DFT results

compound	space group	case	method	remark	result
Cr3CAs	Cmcm, #63	-	DFT-r2SCAN	not the ground state	density of states within about 0.2 eV of the Fermi energy 0.623 states/eV per atom; spin polarization P close to the Fermi level 29.35 %; largest local spin magnetic moment μ_spin 1.958 μB
Zr3Ir2NiZnAl2	Amm2, #38	-	DFT-r2SCAN	-	density of states within about 0.2 eV of the Fermi energy 0.564 states/eV per atom
VCr2Pt8(001) slab	Immm, #71	17.3 Å thick film	r²SCAN+rVV10	-	density of states within about 0.2 eV of the Fermi energy 0.665 states/eV per atom; spin polarization P close to the Fermi level 33.91 %; largest local spin magnetic moment μ_spin 3.383 μB
Pt2Cu(001) slab	Cmcm, #63	9.7 Å thick film	rev-vdW-DF2	-	density of states within about 0.2 eV of the Fermi energy 1.105 states/eV per atom
MnFe2Ni	P4mm, #99	-	PBEsol+SOC	-	density of states within about 0.2 eV of the Fermi energy 1.346 states/eV per atom; largest local spin magnetic moment μ_spin 2.007 μB; magnitude of the largest atomic orbital magnetic moment 0.046 μB
Ni3GeSi(11-20) slab	P-6m2, #187	5.7 Å thick film	vdW-DF	-	density of states within about 0.2 eV of the Fermi energy 0.566 states/eV per atom
HfRhAs(001) slab	Pnma, #62	11.3 Å thick film	HSE12s	-	density of states within about 0.2 eV of the Fermi energy 0.248 states/eV per atom
PdSn	-	(110) film, about 10 Å thick	rev-vdW-DF2	doubtful	density of states within about 0.2 eV of the Fermi energy 0.359 states/eV per atom
CoTeI	Pmmn	sheet, 1 layer	DFT-HSE06	-	density of states within about 0.2 eV of the Fermi energy 0.232 states/eV per atom
RuRh3(100) slab	I4/mmm, #139	9.4 Å thick film	DFT-r2SCAN	doubtful	density of states within about 0.2 eV of the Fermi energy 1.255 states/eV per atom
ScIrGa(001) slab	Pnma, #62	15.0 Å thick film	r²SCAN+SOC	-	density of states within about 0.2 eV of the Fermi energy 0.530 states/eV per atom
Sr2Ca2Mg	I4/mmm, #139	-	DFT-HSE06	-	density of states within about 0.2 eV of the Fermi energy 0.885 states/eV per atom